{"compound": "clean (110) surface of molybdenum", "system": "surface Mo atom (bonded to H and 10 Mo, and to C of the adsorbate; level with the adsorbate-free surface's top heavy atom; one of 3 alike) beside intact adsorbed Mo(C6H6)2, θ = 0.89 nm⁻²", "method": "r2SCAN on r2SCAN+rVV10 geometries", "remark": "partly dissociated, with a bond stretched by over 18%; at best metastable, as a reacted form is lower", "Bader charge of Mo (ground state) [e]": 0.19, "Bader charge of Mo (with the core hole, counting its charge) [e]": -0.26, "range of the initial-state Mo 3d5/2 shifts over the like atoms (highest less lowest) [eV]": 0.28}
{"compound": "substitutional molybdenum on an titanium site in a-Ti35Al15N50", "system": "averaged over sites", "method": "r2SCAN", "remark": "a learned potential made the glass", "Bader charge of Mo [e]": 1.28, "Bader volume of Mo [Å³]": 13.9, "magnetic moment of Mo [μB]": 0.2, "distance from Mo to its nearest atom [Å]": 2.04}
{"compound": "interstitially incorporated Mo in amorphous AlN", "system": "q = +3, average of the lowest-energy sites of the cells", "method": "r2SCAN", "remark": "a learned potential made the glass", "Bader charge of Mo [e]": 1.26, "net spin moment [μB]": 1.7}
{"compound": "α-cristobalite SiO2(101) surface with 4.9 single silanol groups per nm²", "system": "Mo atom (in Cl3H2MoN; bonded to N and 3 Cl, and to O of the surface) of the adsorbed product of the step O-MoCl4* + NH3 → O-MoCl3(NH2)* + HCl (earlier: MoCl5 binds at O-H and loses Cl as HCl), θ = 0.61 nm⁻²", "method": "r2SCAN on r2SCAN+rVV10 geometries", "remark": "the product may have lower forms", "Bader charge of Mo (ground state) [e]": 2.22, "Bader charge of Mo (with the core hole, counting its charge) [e]": 1.93, "local spin moment of Mo (ground state) [μB]": 0.88, "local spin moment of Mo (with the core hole) [μB]": 0.81, "adsorbate's gain of Bader electrons with the core hole (which overstates the charge transfer)": 0.33}
{"compound": "W", "space_group": "No. 229", "system": "vacancy-mediated migration of molybdenum, substituting for W, as a complex with a vacant W site", "method": "r2SCAN", "Bader charge of Mo (in the lowest state) [e]": 0.22, "magnetic moment of Mo (in the lowest state) [μB]": 0.0, "relaxation volume (in the lowest state) [Å³]": -5.2, "shortest Mo-W distance (in the lowest state) [Å]": 2.72}
{"compound": "an extra Mo atom in amorphous GeO2", "system": "charge +2, mean over cells' lowest sites", "method": "r2SCAN", "remark": "a learned potential made the glass", "Bader charge of Mo [e]": 2.55, "net spin moment [μB]": 1}
{"compound": "Mo on W's site in amorphous W39Si23N38", "system": "mean over sites", "method": "r2SCAN", "remark": "a learned potential made the glass", "Bader charge of Mo [e]": 0.81, "Bader volume of Mo [Å³]": 14.3, "magnetic moment of Mo [μB]": 0.1, "distance from Mo to its nearest atom [Å]": 2.08}
{"compound": "WN", "space_group": "No. 221", "system": "molybdenum at the tungsten position", "method": "r2SCAN", "Bader charge of Mo [e]": 1.36, "magnetic moment of Mo [μB]": 0.0, "relaxation volume [Å³]": -0.5, "shortest Mo-N distance [Å]": 2.05}
{"compound": "Al2O3(0001) (α phase, clean surface)", "system": "Mo atom (in F4Mo; bonded to 4 F, and to 3 O of the surface) of reacted MoF6 (split into F4Mo (on Al and O) and 2 × F (on Al)), θ = 0.73 nm⁻²", "method": "r2SCAN on r2SCAN+rVV10 geometries", "remark": "other products may be lower; less sure, as electrons probably drifted into a level that the hole pulls down", "Bader charge of Mo (with the core hole, counting its charge) [e]": 2.62, "adsorbate's gain of Bader electrons with the core hole (which overstates the charge transfer)": 0.89}
{"compound": "clean CoSi2(111) with the surface stacking sequence Si/Co/Si", "system": "Mo atom (in F4Mo; bonded to 4 F, and to Co of the surface) of reacted MoF6 (split into F4Mo (on Co and Si) and 2 × F (on Si)), θ = 0.91 nm⁻²", "method": "r2SCAN on r2SCAN+rVV10 geometries", "remark": "other products may be lower", "Bader charge of Mo (ground state) [e]": 2.06, "Bader charge of Mo (with the core hole, counting its charge) [e]": 1.66, "adsorbate's gain of Bader electrons with the core hole (which overstates the charge transfer)": 1.28}
{"compound": "Ag", "space_group": "No. 225", "system": "substitutional Mo on the Ag site at the (111) intrinsic stacking fault", "method": "r2SCAN", "Bader charge of Mo (on the site nearest the fault plane) [e]": 0.64, "distance from Mo to its nearest atom (on the site nearest the fault plane) [Å]": 2.911, "Bader charge of Mo (far from the fault) [e]": 0.64, "distance from Mo to its nearest atom (far from the fault) [Å]": 2.91, "relaxation volume (far from the fault) [Å³]": 1.6}
{"compound": "H-free amorphous silicon oxycarbide (9% C) with one extra Mo atom", "system": "q = +3, average of the lowest-energy sites of the cells", "method": "r2SCAN", "remark": "the glass is a bond-switching model", "Bader charge of Mo [e]": 1.98, "net spin moment [μB]": 3}